DFT results

Task: estimate the GGA-PBEsol result for the Al2Co2Ga(11-20) surface (P3m1) (4.0 Å film).
Answer: N(E) within ~0.2 eV of E_F 1.084 states/eV per atom